When the reaction NMe2* → NMe* + CH3* (ligand's decomposition on a metal; following HNMe2 → NMe2* + H) on bare Ru(0001) (1.01 nm² cell) is calculated with r²SCAN+rVV10, the N-C distance at the transition state (a bond that the reaction breaks) is 1.96 Å and the lower bound on the transition state's imaginary frequency is 622 cm-1.